First-principles data

With r²SCAN+rVV10, we obtain for ordered Pt$_{3}$In$_{0.5}$Al$_{0.5}$ (No. 123) a net spin moment of 0.00 μB/atom. Calculations on h-MgO (P63/mmc) with DFT (r2SCAN) yield a net spin moment of 0.00 μB/atom. With DFT (r2SCAN), we obtain for CaSb2O4 (P42/mbc) a net spin moment of 0.00 μB/atom. Calculations on Os$_{4}$AlSi$_{3}$ (No. 229) with DFT (r2SCAN) yield a net spin moment of 0.00 μB/atom.